r2SCAN molecular dynamics run on bare β-Mo2N(001), recoil ejection of Mo from the surface, outward normal impulse on the molybdenum atom, bound to the surface via 2 nitrogen neighbors and recessed 0.43 Å from the highest atom, recoil energy 7.835 eV, one trajectory in a 1.44 nm² cell at 0 K finished: rise of the Mo (at 162.01 fs) = 3.53 Å, rise of the Mo (at 206.92 fs) = 4.02 Å